Computed values

Compound	Space group	System	Functional	Remark	Surface energy per unit area [J/m^2]
As2LaNi4	No. 136	(211) slab	r2SCAN	-	1.1
Nb2O6RbSr	No. 123	(101) slab	r2SCAN	-	1.2
AsAu4Cd10	No. 160	(01-18) slab	r2SCAN	perhaps lowered by a distortion	0.5
Hf3OZr	No. 8	(001) slab	r2SCAN	-	1.8